Calculated properties

formula  space group  case  method  remark  ∫(ρ↑ − ρ↓) dV over the atom's Voronoi cell [electrons]  integrated p spin density inside the atomic PAW sphere [electrons]  integrated d spin density inside the atomic PAW sphere [electrons]  f-orbital spin population in the atom's PAW sphere [electrons]
HfO₂  Pca2₁  Y_{Hf} center, charge 0, spin 1/2, about C1 symmetry, nucleus: Y with 7 O at 2.15 to 2.43 Å, part of the defect, 4.67 Å from the atom with the most spin  HSE06  a lower, rearranged state exists; the defect's images may have set the spin's place; the electron may be partly the host's own  0.004  0.006  0.001  0.002